Simulation summary

crystal  symmetry  case  method  result
HgNa3KO3  P4/nmm, tetragonal  -  r²SCAN  theoretical direct gap Eg^dir 2.36 eV
SnAl2NaRbSi  P4/nmm, tetragonal  (001) surface  r²SCAN  γ_surf 0.06 J/m^2